formula, case, method, remark, stable charge state across the Si₀.₇₅Ge₀.₂₅ band gap [e]
O vacancy with added 2 H near the interface of HfO2/SiO2 on Si0.75Ge0.25(001) strained to Si, "0.1 Å into the amorphous SiO2 from interface 1, the upper (001) face of Si0.75Ge0.25 against SiO2", HISS, one site in one model; shallow levels aren't counted, 0.00
Si dangling bond (backed by three O) near the interface of nitrided SiO2 on Si0.75Ge0.25(110) strained to Si, 6.1 Å into the amorphous SiO2 from interface 1, TASK, one site in one model; shallow levels aren't counted, 0.00